First-principles data

1. Sn₃Si₄C₃ (space group R3m): HSE06 hybrid DFT calculated energy band gap 0.00 eV
2. KZrO₃ (space group C2/m): r2SCAN meta-GGA lattice parameter along the a axis 11.13 Å, lattice parameter b 4.150 Å, cell length c 7.231 Å, D_calc 4.088 g/cm^3, average nearest-neighbor distance 2.040 Å, β (conventional cell) 119.8 degrees
3. ordered Mg₀.₅Hg₀.₅Se₀.₇₅Te₀.₂₅ (space group P3m1): HSE06 hybrid DFT E_f -0.78 eV/atom
4. ordered Sc₀.₅Ga₀.₂₅Al₀.₂₅N (space group P4/mmm): r2SCAN meta-GGA volume 10.3 Å^3/atom
5. ordered SnS₀.₇₅Se₀.₂₅Te (space group P3m1): rVV10 softest optical mode frequency at q = 0 (negative if unstable) 12.58 cm^-1
6. Ti₆AuPd (space group Pm3̄): DFT (PBEsol) (remark: without LO-TO splitting) maximum zone-center phonon frequency (no LO-TO splitting) 296 cm^-1
7. SrCu₂ (space group P6/mmm): DFT (PBEsol) Debye temperature derived from elastic moduli 251.8 K
8. Ba2TaSnO6 (space group P4/mmm), +1.5% uniaxial strain along [110]: HSE06 hybrid DFT softest optical mode frequency at q = 0 (negative if unstable) 44.16 cm^-1